Computed values

Calculations on Be2SSe [P-4m2] (+1% biaxial strain in the (100) plane) with GGA-PBEsol yield a softest optical mode frequency at q = 0 (negative if unstable) of 179.8 cm-1, a direction-averaged lattice contribution to the thermal conductivity at 300 K of 76.50 W/(m K), a κ_L (⊥ c, 300 K) of 83.39 W/(m K), a lattice thermal conductivity parallel to c (300 K) of 62.71 W/(m K) and an isotopically pure lattice thermal conductivity κ_pure at 300 K, averaged over x, y and z of 103.1 W/(m K).
Calculations on W2Mo2S7Se [P3m1] (+0.75% biaxial strain in the (0001) plane) with HSE06+D3(BJ) yield a softest optical mode frequency at q = 0 (negative if unstable) of 23.60 cm-1.